First-principles data

Crystal	Symmetry	System	Functional	Result
Hf2Zr3TaC3N3	P2/m	-	PBEsol	magnetic moment 0.00 μB/atom
hexagonal Ti₅Ga₄	P6₃/mcm	-	r2SCAN	formation energy -0.50 eV/atom
rhombohedral Zn₁₅Hf₁₆RuO₄₈	R3	-	the Bethe-Salpeter equation (on r²SCAN's bands)	binding energy of the lowest singlet exciton by the Bethe-Salpeter equation 1.482 eV; height of the lowest singlet exciton above the lowest triplet 476.0 meV
orthorhombic Li₃NbO₄	Pnma	-	r2SCAN	bulk modulus 61 GPa
tetragonal Sc₂Zr₂RhIn	P4/mmm	neutral In monovacancy	r2SCAN	change of the net moment by a vacancy 3.19 μB
rhombohedral LuZr₂As₃	R3̄m	-	r2SCAN	density 7.60 g/cm³; energy above competing phases 22 meV/atom; cohesive energy 5.48 eV/atom; states at Fermi level 0.36 per eV per atom
Ba3Sn2(BO3)3Br	C2221	-	HSE06	theoretical band gap 3.58 eV
triclinic LiLa₂LuSi₂O₈F₂	P1̄	-	r2SCAN	bulk modulus 83 GPa
monoclinic RuOs₃P₈	P2/m	-	r2SCAN	formation energy -0.63 eV/atom
hexagonal Au₁₇Al₁₈S₃₆Br	P6̄m2	-	B3LYP	theoretical band gap with spin-orbit coupling 3.16 eV; density 5.72 g/cm³; energy above competing phases 57 meV/atom
monoclinic Sn(NO₃)₄	P2₁/c	-	r²SCAN+rVV10	formation energy -0.51 eV/atom
rhombohedral Sr₂SnGeTe₄	R3̄m	-	HSE06	theoretical band gap 1.68 eV